Simulation summary

Within HSE06@PBE, trigonal Se (selenium) in P3121, no. 152 (+1.5% [0001] uniaxial strain) (remark: doubtful: the k-points may have missed a band edge, or a crossing of bands) is found to have a calculated VBM–CBM gap of 0.85 eV. In the lab, unstrained Se (hexagonal, P3121) shows a band gap of 1.77 eV.

Within DFT-PBEsol, rhombohedral CdPbSSe in R3m, no. 160 is found to have a calculated VBM–CBM gap of 0.50 eV.